Simulation summary

Calculations on a neutral selenium-on-sulfur antisite in ordered MoS₀.₅Se₁.₅ (space group #156) (24-atom supercell) with r2SCAN+D3(BJ) yield a mean outward shift of the defect site's first shell of neighbours of 0.028 Å and a largest shift of a host atom of 0.029 Å.